Computed values

ordered Sn0.2Ge0.8(100) surface in I41/a, 9.2-Å-thick slab passivated with hydrogen
functional: HSE06 hybrid DFT
VBM depth below vacuum: 5.1 eV

BaGaTaO5 in C2/c
functional: HSE06 hybrid DFT
shortest interatomic distance: 1.855 angstrom

SnPtS4 in P2/m
functional: r²SCAN+D3(BJ)-ATM+SOC
hole conductivity effective mass (directional harmonic mean): 1.022 m0
excess enthalpy over a mechanical mixture of P-3m1 SnS2 and P-3m1 PtS2: -16.73 meV per atom

Pd9Au2Ag in P4/mmm, Ni incorporated on the Au sublattice, 1 out of 4
functional: r2SCAN meta-GGA
remark: doubtful
net spin magnetization integrated over the cell: 4.444 Bohr magnetons

YRh2PdGa4 in R-3m
functional: HSE12s
density of states within about 0.2 eV of the Fermi energy: 0.361 states/eV per atom

Sc3BiTe2 in Immm
functional: DFT (PBEsol)
calculated bandgap: 0.0 eV

HfZrGe in P-62m
functional: MACE-MPA-0 (machine-learned potential)
volume per atom: 20 Å^3/atom

D019 Ni3Sn, Lu incorporated on the Sn sublattice, 1 out of 6
functional: DFT (PBEsol)
density of states within about 0.4 eV of the Fermi energy: 0.854 states/eV per atom

CuSbSe in P213, As substituting for Sb, 1 in 8
functional: DFT (PBEsol)
density of states within about 0.4 eV of the Fermi energy: 0.450 states/eV per atom

chalcopyrite silver selenogallate, Ta incorporated on the Ag sublattice, 1 out of 10
functional: HISS
calculated largest spacing between adjacent energy levels near the Fermi level: 1.760 eV
measured: undoped AgGaSe2 (chalcopyrite, I-42d): band gap 1.8 eV (298 K, direct)

Co3Ni3In2 in Amm2, neutral In vacancy (site 1 of 2), 32-atom simulation cell
functional: r2SCAN meta-GGA
average nearest-neighbor outward relaxation at the defect site: -0.104 angstrom
displacement d_max of the most displaced host atom: 0.157 angstrom

Au4Al in Cmmm, (010) surface, 19.5 Å film
functional: r²SCAN+SOC
density of states within about 0.2 eV of the Fermi energy: 0.298 states/eV per atom